Calculated properties

| Formula | Case | Method | Bader charge of C (ground state) [e] | Bader charge of C (with the core hole, counting its charge) [e] |
|---|---|---|---|---|
| gaseous trimethoxy(phenyl)silane (SiPh(OMe)3) | C atom (bonded to 2 C and Si), molecule in isolation | r2SCAN on r2SCAN+rVV10 geometries | -0.70 | -1.48 |